B3LYP-D4/C-PCM run on the first intermediate in the aqueous cleavage of the Si-O bond of SiF2-O in the ring SiF2O(SiH2O)2 (a cluster model of strained SiO2) by F⁻, 3 further explicit waters, etchant at 1 mol/L, associative path; at this point: adduct finished: Si-O distance (bond to the leaving group) = 1.683 Å
B3LYP-D4/C-PCM run on third transition state in the aqueous cleavage of the Si-O bond of Si(OH)2F-OSi(OH)3 (a cluster model of SiO2) by water (helped by NH3), 3 further explicit waters, etchant at 1 mol/L, associative path; at this point: Si-O breaks finished: Si-O distance (bond to the leaving group) = 2.287 Å, magnitude of the imaginary frequency = 150 cm-1
B3LYP-D4/C-PCM run on second intermediate in the aqueous cleavage of the Si-O bond of Si(OH)3-OTi(OH)3 (a cluster model of a silicate of Ti) by H3PO4, 3 further explicit waters, etchant at 1 mol/L, associative path; at this point: adduct finished: Si-O distance (bond to the leaving group) = 1.867 Å
B3LYP-D4/C-PCM run on the third transition state in the aqueous cleavage of the Si-O bond of Si(OH)3-OCH3 (a cluster model of deposited SiO2) by water, 3 further explicit waters, in pure water, associative path; at this point: Si-O breaks finished: Si-O distance (bond to the leaving group) = 2.356 Å, magnitude of the imaginary frequency = 125 cm-1
B3LYP-D4/C-PCM run on second intermediate in the aqueous cleavage of the Si-O bond of SiF3-OSi(CH3)3 (a cluster model of a silylated oxide or low-k film) by HF2⁻, 3 further explicit waters, etchant at 1 mol/L, associative path; at this point: adduct finished: Si-O distance (bond to the leaving group) = 1.881 Å
B3LYP-D4/C-PCM run on third transition state in the aqueous cleavage of the Si-O bond of Si(OH)3-OZr(OH)3 (a cluster model of a silicate of Zr) by HF with H3O⁺, 3 further explicit waters, etchant at 1 mol/L, its parts already together, associative path; at this point: Si-O breaks finished: Si-O distance (bond to the leaving group) = 2.289 Å, magnitude of the imaginary frequency = 158 cm-1
B3LYP-D4/C-PCM run on first intermediate in the aqueous cleavage of the Si-O bond of SiF3-OPO(OH)2 (a cluster model of phosphosilicate glass) by water (helped by H3PO4), 3 further explicit waters, etchant at 1 mol/L, associative path; at this point: adduct finished: Si-O distance (bond to the leaving group) = 1.656 Å
ωB97X-D3(BJ) run on the reactant complex of the gas-phase reaction Si(OCH3)3(CH2CH2CH3) + Si(OH)2(OSiH3)2 → Si(OCH3)2(CH2CH2CH3)(OSi(OH)(OSiH3)2) + CH3OH, singlet; second reactant: a molecular model of a geminal silanol; surface modeled: silica finished: Si-O distance (bond that the reaction breaks) = 1.65 Å, Si-O Mayer bond order (bond that the reaction breaks) = 1.07, H-O distance (bond that the reaction breaks) = 0.97 Å, H-O Mayer bond order (bond that the reaction breaks) = 0.91, Si-O distance (bond that the reaction forms) = 3.73 Å, Si-O Mayer bond order (bond that the reaction forms) = 0.00
B3LYP-D4/C-PCM run on fourth intermediate in the aqueous cleavage of the Si-O bond of SiF3-OSiH3 (a cluster model of SiO2) by HO2⁻ (keeping its O-O bond), 3 further explicit waters, etchant at 1 mol/L, associative path; at this point: adduct finished: Si-O distance (bond to the leaving group) = 1.937 Å
B3LYP-D4/C-PCM run on intermediate in the aqueous cleavage of the Si-O bond of Si(CH3)3-OSi(OH)3 (a cluster model of a silylated oxide or low-k film) by water (helped by ethylenediamine), 3 further explicit waters, etchant at 1 mol/L, associative path; at this point: adduct finished: Si-O distance (bond to the leaving group) = 1.942 Å
B3LYP-D4/C-PCM run on the first intermediate in the aqueous cleavage of the Si-O bond of Si(OSiH3)3-OSiH3 (a cluster model of SiO2) by H3PO4, 3 further explicit waters, etchant at 1 mol/L, associative path; at this point: adduct finished: Si-O distance (bond to the leaving group) = 1.693 Å
B3LYP-D4/C-PCM run on third transition state for cleavage of the Si–O bond in the SiO2 cluster model Si(OSiH3)F2-OSiH3 by HF2⁻ in aqueous solution, 3 further explicit waters, etchant at 1 mol/L, associative path; at this point: Si-O breaks finished: Si-O distance (bond to the leaving group) = 2.855 Å, magnitude of the imaginary frequency = 69 cm-1
ωB97X-D3(BJ) run on gas-phase reaction Si(OCH3)3(CH2CH2CH3) + C6H5OH → Si(OCH3)2(OC6H5)(CH2CH2CH3) + CH3OH, second reactant: a molecular model of a phenolic hydroxyl; surface modeled: an oxidised carbon mask, or a resist finished: Si-O distance (new bond in the first product) = 1.66 Å, Si-O Mayer bond order (new bond in the first product) = 1.07, Hirshfeld charge on the Si in the first product = 0.52 e, H-O distance (new bond in the second product) = 0.96 Å, H-O Mayer bond order (new bond in the second product) = 0.98
B3LYP-D4/C-PCM run on second transition state in the aqueous cleavage of the Si-O bond of Si(OH)2F-OH by HF with H3O⁺, 3 further explicit waters, etchant at 1 mol/L, its parts already together, associative path; at this point: H transfer finished: Si-O distance (bond to the leaving group) = 1.795 Å, magnitude of the imaginary frequency = 509 cm-1
B3LYP-D4/C-PCM run on first transition state in the aqueous cleavage of the Si-O bond of SiF2-O in the ring SiF2O(SiH2O)2 (a cluster model of strained SiO2) by H3PO4, 3 further explicit waters, etchant at 1 mol/L, associative path; at this point: Si-O forms finished: Si-O distance (bond to the leaving group) = 1.638 Å, magnitude of the imaginary frequency = 105 cm-1, Si-O distance (forming bond) = 2.243 Å, angle between the forming bond and the bond to the leaving group = 81 degrees
B3LYP-D4/C-PCM run on SiF3-OGe(OH)3(aq), unreacted, with the bond to be attacked shown as a dash finished: Si-O distance (bond to the leaving group) = 1.580 Å